Computed values

IrPt5 (space group C2/m), at 16 GPa
functional: LDA
density of states within about 0.2 eV of the Fermi level: 1.489 states/eV per atom

MnNb2Zr (space group P4/mmm), +4.5% strain along the [110] axis, no transverse cell relaxation
functional: AM05
density of states within about 0.2 eV of the Fermi level: 1.018 states/eV per atom
mean Fermi velocity: 3.327 10⁵ m/s

Cu2Ba2PAs (space group P-6m2)
functional: LDA
density of states within about 0.2 eV of the Fermi level: 0.179 states/eV per atom

Y3CoAl3Si2 (space group P-62m), +4.5% shear strain between [0001] and [1-100]
functional: GGA-PBEsol
density of states within about 0.2 eV of the Fermi level: 0.278 states/eV per atom
energy relative to the unstrained cell: 12.39 meV/atom
shear stress: 4.817 GPa

Rb2TcF6 (space group P-3m1)
functional: r2SCAN-L
remark: doubtful: the average over energy may be far from the value at the Fermi level itself, and can even change the other way
density of states within about 0.2 eV of the Fermi level: 1.792 states/eV per atom

Pt2Mg (space group Fd-3m), same cell size and shape as MgNi2
functional: LDA+SOC
density of states within about 0.2 eV of the Fermi level: 0.535 states/eV per atom

MoSnS2Se2 (space group Pm), at a pressure of 2 GPa
functional: BEEF-vdW
density of states within about 0.2 eV of the Fermi level: 0.355 states/eV per atom

omega-Ti, uniaxially strained by -0.5% along [0001]
functional: HSE
remark: doubtful: the average over energy may be far from the value at the Fermi level itself, and can even change the other way
density of states within about 0.2 eV of the Fermi level: 0.462 states/eV per atom

VNbWRu3 (space group P4mm), on the lattice of TaNbWRu3
functional: WC
density of states within about 0.2 eV of the Fermi level: 0.916 states/eV per atom

Ta2Nb2Ru5 (space group Immm)
functional: HSE
density of states within about 0.2 eV of the Fermi level: 0.620 states/eV per atom

RuGe (space group C2/m), same cell size and shape as CoGe
functional: GGA-PBEsol
density of states within about 0.2 eV of the Fermi level: 0.720 states/eV per atom

beta-W-type InNb3, uniaxially strained by +0.75% along [110]
functional: r²SCAN
density of states within about 0.2 eV of the Fermi level: 1.444 states/eV per atom
energy relative to the unstrained cell: -0.265 meV/atom
uniaxial stress, positive in tension: -0.762 GPa

GaRhGd (space group P-62m)
functional: BEEF-vdW
density of states within about 0.2 eV of the Fermi level: 0.693 states/eV per atom
spin polarisation near the Fermi level: -3.46 %
largest spin moment on one atom: 6.772 μB

Ba2CuPd3Zn4 (space group C222)
functional: r²SCAN
density of states within about 0.2 eV of the Fermi level: 0.441 states/eV per atom

PdHfSc2 (space group P4/mmm)
functional: r²SCAN
density of states within about 0.2 eV of the Fermi level: 1.113 states/eV per atom
mean Fermi velocity: 2.952 10⁵ m/s
shear modulus (Hill average): 41.59 GPa
Young's modulus (Hill average): 108.6 GPa
elastic constant C11: 163.9 GPa
elastic constant C12: 59.07 GPa

AuSnBi (space group P3m1)
functional: OFR2
density of states within about 0.2 eV of the Fermi level: 0.465 states/eV per atom
mean Fermi velocity: 10.97 10⁵ m/s

CrB (space group Cmcm), +1.5% shear strain between [001] and [010]
functional: r²SCAN
density of states within about 0.2 eV of the Fermi level: 0.604 states/eV per atom
mean Fermi velocity: 3.608 10⁵ m/s
energy relative to the unstrained cell: 1.396 meV/atom
shear stress: 3.620 GPa

cubic perovskite SrTaO3 (space group Pm-3m), +1.5% biaxial strain in the (110) plane
functional: LDA (VWN)
density of states within about 0.2 eV of the Fermi level: 0.233 states/eV per atom

Ag5Co2Ru3 (space group R-3m)
functional: BEEF-vdW
density of states within about 0.2 eV of the Fermi level: 1.231 states/eV per atom
spin polarisation near the Fermi level: -38.69 %
largest spin moment on one atom: 1.880 μB

Ir2YP2 (space group P4/nmm)
functional: rMS-RPBEl
density of states within about 0.2 eV of the Fermi level: 0.355 states/eV per atom

Ni3IrZr2Si4 (space group P-4m2)
functional: SG4
density of states within about 0.2 eV of the Fermi level: 0.403 states/eV per atom

Ni5CdP (space group P4/mmm)
functional: r²SCAN
density of states within about 0.2 eV of the Fermi level: 0.845 states/eV per atom
shear modulus (Hill average): 68.90 GPa
Young's modulus (Hill average): 183.6 GPa
elastic constant C11: 250.9 GPa
elastic constant C12: 169.3 GPa
elastic constant C13: 135.4 GPa

Cu4AgPt3 (space group Pmm2)
functional: GGA-PBEsol
density of states within about 0.2 eV of the Fermi level: 0.495 states/eV per atom

NbAu6Ag (space group C2/m), -3.6% uniaxial strain along [001]
functional: WC
density of states within about 0.2 eV of the Fermi level: 0.465 states/eV per atom

Al2NiRu4W (space group R-3m), +2.4% equibiaxial strain in (10-10), other strain components zero
functional: HSE
density of states within about 0.2 eV of the Fermi level: 0.462 states/eV per atom
energy relative to the unstrained cell: 27.99 meV/atom
mean in-plane stress, positive in tension: 13.17 GPa

LaAu5 (space group P6/mmm), on the lattice of PuAu5
functional: GGA-PBEsol
density of states within about 0.2 eV of the Fermi level: 0.507 states/eV per atom
shear modulus (Hill average): 38.10 GPa
Young's modulus (Hill average): 105.1 GPa
elastic constant C11: 202.7 GPa
elastic constant C12: 114.6 GPa
elastic constant C13: 113.9 GPa

NiYGe2 (space group Cmcm), (010)-plane biaxial strain: +3%
functional: AM05
density of states within about 0.2 eV of the Fermi level: 0.406 states/eV per atom

VLiCs2I6 (space group P-3m1)
functional: PBEsol+SOC
density of states within about 0.2 eV of the Fermi level: 0.686 states/eV per atom
largest spin moment on one atom: 1.982 μB
largest orbital moment on one atom, in size: 0.110 μB

FeRuBa2O6 (space group Fm-3m)
functional: LDA
density of states within about 0.2 eV of the Fermi level: 0.865 states/eV per atom
spin polarisation near the Fermi level: 45.12 %
largest spin moment on one atom: 3.500 μB

A15 RhCr3 (space group Pm-3n), [110]–[001] shear strain: +1.5%
functional: r²SCAN
density of states within about 0.2 eV of the Fermi level: 1.487 states/eV per atom
energy relative to the unstrained cell: 0.688 meV/atom
shear stress: 1.191 GPa

Ga2PN (space group Amm2)
functional: LDA
density of states within about 0.2 eV of the Fermi level: 0.024 states/eV per atom

SrLi2Au2Al2 (space group R-3m)
functional: HSE
density of states within about 0.2 eV of the Fermi level: 0.382 states/eV per atom
elastic constant C11: 99.31 GPa
elastic constant C12: 58.07 GPa
elastic constant C13: 22.93 GPa
elastic constant C33: 24.81 GPa
elastic constant C44: -1.47 GPa